- AgAlS₂ (P3m1, trigonal): DFT-HSE06 harmonic mean of the directional hole effective masses 0.668 m_e
- MgYCuAs₂ (P3m1, trigonal): DFT-PBEsol (remark: doubtful: the gap is so narrow that the bands may be inverted) harmonic mean of the directional hole effective masses 0.200 m_e
- LiNaTaNbSe₆ (Amm2, orthorhombic), periodic 2/2 multilayer: AM05 harmonic mean of the directional hole effective masses 0.819 m_e
- 2H-CuGaO2 (P63/mmc): DFT-r2SCAN (remark: doubtful) harmonic mean of the directional hole effective masses 3.608 m_e
- NbSeSH (P3m1, trigonal), periodic 3/3 multilayer: HSE06+D3(BJ) harmonic mean of the directional hole effective masses 1.502 m_e, G_Hill 50.71 GPa, E_VRH 123.1 GPa, Poisson's ratio (Voigt–Reuss–Hill average) 0.214
- zircon-type LuVO₄ (I4₁/amd, tetragonal): DFT-PBEsol (remark: doubtful) harmonic mean of the directional hole effective masses 6.735 m_e
- BaCaSeTe (P21/m): DFT-r2SCAN harmonic mean of the directional hole effective masses 0.453 m_e
- Ti₂Fe₂Ir₂AlGa (P4̄m2, tetragonal), periodic 1/1 multilayer: rMS-RPBEl harmonic mean of the directional hole effective masses 0.320 m_e
- CaLaCuSe₃ (P2₁/m, monoclinic): DFT-PBEsol (remark: doubtful) harmonic mean of the directional hole effective masses 0.939 m_e
- rutile-type ZrO₂: SCAN+rVV10 harmonic mean of the directional hole effective masses 1.929 m_e
- LaGaTeSe (Pm, monoclinic), periodic 2/2 multilayer: LDA+SOC harmonic mean of the directional hole effective masses 0.381 m_e
- Mg₂Cd₂SSe₃ (Cm, monoclinic): DFT-r2SCAN harmonic mean of the directional hole effective masses 0.437 m_e
- CsRbCaMgSb₂ (Pm, monoclinic), periodic 2/2 multilayer: DFT-PBEsol (remark: doubtful) harmonic mean of the directional hole effective masses 0.820 m_e
- NaTaO₃ (R3c, rhombohedral): WC (remark: doubtful) harmonic mean of the directional hole effective masses 4.619 m_e
- In₂BrCl (Pmmm, orthorhombic), periodic 3/3 multilayer: DFT-HSE06 (remark: doubtful) harmonic mean of the directional hole effective masses 0.327 m_e
- Rb₂Zn₂AsP (P6̄m2, hexagonal), periodic 1/1 multilayer: rMS-RPBEl harmonic mean of the directional hole effective masses 0.119 m_e
- Ag₂SiTeSe₂ (Cmc2₁, orthorhombic): DFT-r2SCAN (remark: doubtful) harmonic mean of the directional hole effective masses 0.593 m_e
- Sr2Sb2O4BrCl (P-1), 2 + 2 superlattice: DFT-PBEsol harmonic mean of the directional hole effective masses 1.128 m_e
- HfO₂ (Pmn2₁, orthorhombic): HLE17 (remark: doubtful) harmonic mean of the directional hole effective masses 2.998 m_e
- PbCdSTe (R3m, rhombohedral): AM05 harmonic mean of the directional hole effective masses 0.514 m_e
- PbO (Pmn2₁, orthorhombic): DFT (LDA) harmonic mean of the directional hole effective masses 2.039 m_e
- Zn₄S₂SeTe (I4̄, tetragonal): DFT-PBEsol harmonic mean of the directional hole effective masses 0.305 m_e, median energy of optical transitions 5.239 eV
- 3R-AgInO₂: DFT-PBEsol (remark: doubtful: the gap is so narrow that the bands may be inverted) harmonic mean of the directional hole effective masses 1.089 m_e
- scheelite-type CaMoO₄ (I4₁/a, tetragonal): SG4 harmonic mean of the directional hole effective masses 2.162 m_e
- AgScS₂ (I4̄2d, tetragonal): TASK (remark: doubtful) harmonic mean of the directional hole effective masses 1.561 m_e
- GaN: DFT-r2SCAN (remark: doubtful: two programs disagree under PBEsol) harmonic mean of the directional hole effective masses 0.430 m_e; vs experiment: hole mass = 0.6 m_e (hexagonal, 298 K)
- KAlSb (C2/m, monoclinic): DFT-PBEsol harmonic mean of the directional hole effective masses 0.428 m_e
- Ti2Ru3BiSb (R3m), 1 + 1 superlattice: DFT-r2SCAN harmonic mean of the directional hole effective masses 0.593 m_e
- HfTiGe₂O₈ (I4̄, tetragonal), periodic 1/1 multilayer: DFT-PBEsol (remark: doubtful) harmonic mean of the directional hole effective masses 3.561 m_e
- MgYCuP₂ (P3m1, trigonal): mBJ harmonic mean of the directional hole effective masses 0.340 m_e
- NaLiTa2O6 (R3), 1 + 1 superlattice: WC harmonic mean of the directional hole effective masses 2.546 m_e
- scheelite-type BaWO₄ (I4₁/a, tetragonal): DFT-r2SCAN (remark: doubtful) harmonic mean of the directional hole effective masses 3.059 m_e